Q: What does HSE06 (relaxed in HSE06) give for hydrogen interstitial (H_i) in amorphous In-Sn oxide with In:Sn = 9:1 (153-atom sample no. 6, Fermi level at the conduction band minimum, against ½H2) (remark: a learned potential made the glass; not checked against measurements)?
A: The site-minimum formation energy, charge +1 is -1.84 eV and the ΔE_f(q = -1) at the lowest-energy site, with q = -1 limited to the hydride is 1.21 eV.

Q: What does rev-vdW-DF2//r²SCAN+rVV10 give for the reaction NH3(g) + CH3* → NH2* + CH4(g) (exchange with a surface group; the molecule's H atom bonds to the surface group's C atom, and the rest of the molecule stays on the surface) at a surface Ga atom on biaxially strained GaN(10-10) (+1.5% in plane, otherwise clean) (a neighbouring N bears H, 1.35 nm² cell) (remark: not checked against measurements)?
A: The adsorption energy prior to reaction, negative for binding is -1.48 eV, the reaction energy after desorption of the gaseous product, relative to the separated reactants is -0.42 eV and the E_rxn with the gaseous product still adsorbed, relative to the separated reactants is -0.16 eV.

Q: What does HSE06 on r²SCAN geometries give for an In atom (bonded to 5 O at 2.07 to 2.28 Å) (the higher in coupling of 2 such) in a-In-Zn-O (cation ratio In:Zn = 5:1) (defect-free, quenched sample 6) (remark: such values missed their lab check, which had only other elements; a learned potential made the glass)?
A: The C_Q (e²qQ/h) of ¹¹⁵In is -132 MHz.

Task: estimate the r2SCAN result for In2O3 (Ia-3) with Hf on 1.56% of the In sites (4.8×10²⁰ cm⁻³) (periodic array of neutral dopants, site beside 6 O, at the undoped r2SCAN lattice, site symmetry 2, no spin-orbit coupling) (remark: not checked against measurements; another form is close in energy, and other methods may prefer it).
Answer: doped-to-undoped band velocity ratio at the Fermi surface, corrected for supercell band folding 0.99, retained spectral weight (unfolded band, Fermi surface) 99 %, projection of the band onto Hf atoms at the Fermi surface 0.3 % and host band weight on the substitution site before doping (at the Fermi surface) 0.9 %